Calculated properties

Within DFT-r2SCAN, a Zn atom (bonded to 4 O; 3.30 Å from the defect) at interstitial H (charge -1; as a hydroxyl; nearest metals Zn at 2.4 Å, Zn at 2.5 Å, Zn at 2.6 Å, Zn at 2.7 Å and In at 2.8 Å) in amorphous phase of In-Ga-Zn-O with 1:1:2 cation stoichiometry (remark: such values missed their lab check; a learned potential made the glass; it may ionize in a larger cell; metals trap two of the electrons, and in HSE06 such forms are almost never as stable as charge +1) is found to have a ⁶⁷Zn C_Q of -19.5 MHz and an electric field gradient asymmetry parameter of 0.23.

Within LAK on r²SCAN geometries, a Zn atom (bonded to 4 O; 3.47 Å from the defect) at interstitial H (charge -1; as a hydroxyl; nearest metals Ga at 2.5 Å, Ga at 2.5 Å, Ga at 2.8 Å, In at 2.8 Å and In at 3.0 Å) in amorphous phase of In-Ga-Zn-O with 1:2:1 cation stoichiometry (remark: such values missed their lab check; a learned potential made the glass; it may ionize in a larger cell; metals trap two of the electrons, and in HSE06 such forms are almost never as stable as charge +1; includes a lasting rearrangement of the glass; the sign means little, as η is near 1) is found to have a ⁶⁷Zn C_Q of 27.8 MHz.

Within DFT-r2SCAN, a Zn atom (bonded to 5 O at 1.99 to 2.20 Å) in amorphous Ga-Zn-O with Ga:Zn = 2:1 (non-defective cell, melt-quench realization 5) (remark: such values missed their lab check; a learned potential made the glass) is found to have a ⁶⁷Zn C_Q of -11.3 MHz and an electric field gradient asymmetry parameter of 0.59.

Within LAK on r²SCAN geometries, a Zn atom (bonded to 4 O; 3.64 Å from the defect) at an O vacancy (charge +2; the missing O was bonded to 2 In and 2 Zn; nearest metals Zn at 2.1 Å, In at 2.2 Å, In at 2.3 Å, Zn at 2.4 Å and Zn at 3.2 Å) in amorphous phase of In-Ga-Zn-O with 5:1:6 cation stoichiometry (remark: such values missed their lab check; a learned potential made the glass) is found to have a ⁶⁷Zn C_Q of 23.5 MHz.

Within DFT-r2SCAN, a Zn atom (bonded to 4 O at 1.86 to 2.11 Å) in amorphous In-Zn-O with In:Zn = 2:1 (non-defective cell, melt-quench realization 6) (remark: such values missed their lab check; a learned potential made the glass) is found to have a ⁶⁷Zn C_Q of -35.9 MHz and an electric field gradient asymmetry parameter of 0.35.

Within LAK on r²SCAN geometries, a Zn atom (bonded to 5 O; 3.70 Å from the defect) at an O vacancy holding one H (charge +1; as H on metal; the missing O was bonded to 5 Zn; nearest metals Zn at 1.9 Å, Zn at 2.0 Å, Zn at 2.1 Å, Zn at 2.4 Å and Zn at 2.5 Å) in amorphous In-Zn oxide (In:Zn = 1:2) (remark: such values missed their lab check; a learned potential made the glass) is found to have a ⁶⁷Zn C_Q of -32.8 MHz.

Within LAK on r²SCAN geometries, a Zn atom (bonded to 4 O; 3.48 Å from the defect) at an O vacancy (charge 0; the missing O was bonded to 1 Ga and 2 Zn; nearest metals Zn at 1.6 Å, Zn at 1.6 Å, Ga at 1.6 Å, Zn at 3.3 Å and Zn at 3.4 Å) in amorphous Ga-Zn-O with Ga:Zn = 1:2 (remark: such values missed their lab check; a learned potential made the glass) is found to have a ⁶⁷Zn C_Q of 37.2 MHz.

A Zn atom (bonded to 4 O at 1.92 to 2.01 Å) in amorphous Ga-Zn-O with Ga:Zn = 1:5 (non-defective cell, melt-quench realization 5) was studied in HSE06 on r²SCAN geometries (remark: such values missed their lab check; a learned potential made the glass), where its ⁶⁷Zn C_Q equals 11.6 MHz.